Computed values

RbMg2Cd2As3 in R-3m, No. 166; r²SCAN+rVV10; enthalpy of formation -0.58 eV atom⁻¹